{"formula": "Cl_O defect in melt-quenched amorphous InGaZnO4 (quench rate: 3 K/ps)", "case": "at an O site originally bonded to Ga at 1.87 Å, Zn at 2.06 Å, In at 2.12 Å", "xc": "r2SCAN meta-GGA", "remark": "a learned potential made the glass; not checked against measurements; one site in one model; in a larger cell the conduction band may take its electrons", "transition level below conduction band (+1/-1) [eV]": -0.98}
{"formula": "non-crystalline Ga-Zn oxide of metal composition Ga:Zn = 1:5", "case": "Zn atom (neighbours O at 1.94, 1.96, 1.99 and 2.11 Å; nearest metal Zn at 2.89 Å; 3.43 Å from the defect) at interstitial H (charge 0; as H on metal; nearest metals Zn at 1.7 Å, Zn at 1.7 Å, Ga at 2.9 Å, Zn at 3.0 Å and Zn at 3.1 Å)", "xc": "LAK on r2SCAN geometries", "remark": "a learned potential made the glass; the structure isn't a minimum in HSE06; this form is never the stable one in HSE06", "net s spin on the atom (in its PAW sphere) [electrons]": -0.002, "net p spin on the atom (in its PAW sphere) [electrons]": -0.002, "net d spin on the atom (in its PAW sphere) [electrons]": 0.009}